Computed values

Formula, Space group, Case, Functional, Result
"Cr/1H-WSe2 monolayer with one upper-face Se monovacancy (one Cr atom, no substrate)", -, "relaxed adsorption geometry, approach from above", r2SCAN+rVV10, "QTAIM charge of Cr 0.66 e; Hirshfeld spin population of Cr, N↑ − N↓ 4.02 μB; net spin moment 4 μB; r_min(Cr–W) 2.71 Å"
Ag, Fm-3m, Cr on Ag's site at the top of the slip by 1/6[11-2] on (111), DFT-r2SCAN, "Bader charge of Cr at the site nearest the fault plane 0.74 e; nearest-neighbor distance of Cr on the site nearest the fault plane 2.83 Å; Bader charge on Cr in the bulk-like region far from the fault 0.74 e; shortest interatomic distance to Cr at a site far from the fault 2.896 Å; defect relaxation volume away from the fault, in the bulk-like region -0.6 Å³"
Mo, Im-3m, Cr on Mo's site at the top of the slip by 1/2[1-11] on (110), DFT-r2SCAN, "Bader charge of Cr at the site nearest the fault plane 0.33 e; nearest-neighbor distance of Cr on the site nearest the fault plane 2.658 Å; Bader charge on Cr in the bulk-like region far from the fault 0.26 e; shortest interatomic distance to Cr at a site far from the fault 2.701 Å; defect relaxation volume away from the fault, in the bulk-like region -3.6 Å³"
elemental silicon, Fd-3m, "interstitial Cr at the coherent twin boundary on (111), defect charge of +1", DFT-r2SCAN, "QTAIM charge of Cr at the energetically most favorable site in the fault 0.76 e; d_NN(Cr), lowest-energy fault site 2.471 Å; Bader charge on Cr in the bulk-like region far from the fault 0.76 e; shortest interatomic distance to Cr at a site far from the fault 2.471 Å"
"one Cr atom on free-standing monolayer 1T-PtS2 with two S vacancies, one in each face and as close as they can be", -, where it lands, r2SCAN+rVV10, "QTAIM charge of Cr 0.96 e; Hirshfeld spin population of Cr, N↑ − N↓ 3.98 μB; net spin moment 4 μB; r_min(Cr–Pt) 2.51 Å"
single Cr atom on freestanding monolayer 1H-MoSe2 with an O_Se substitutional defect in the upper face, -, landing site for approach from below, r2SCAN+rVV10, "QTAIM charge of Cr 0.61 e; Hirshfeld spin population of Cr, N↑ − N↓ 4.75 μB; net spin moment 6 μB; r_min(Cr–Se) 2.55 Å"
elemental ruthenium, P6_3/mmc, Cr on Ru's site at the I2 stacking fault on (0001), DFT-r2SCAN, "Bader charge of Cr at the site nearest the fault plane 0.86 e; nearest-neighbor distance of Cr on the site nearest the fault plane 2.642 Å; Bader charge on Cr in the bulk-like region far from the fault 0.85 e; shortest interatomic distance to Cr at a site far from the fault 2.627 Å; defect relaxation volume away from the fault, in the bulk-like region -0.9 Å³"
single Cr atom on suspended single-layer 1T-HfSe2 with one V_Se in the top face, -, "relaxed adsorption geometry, approach from above", r2SCAN+rVV10, "QTAIM charge of Cr 0.18 e; Hirshfeld spin population of Cr, N↑ − N↓ 4.46 μB; net spin moment 4 μB; r_min(Cr–Hf) 2.92 Å"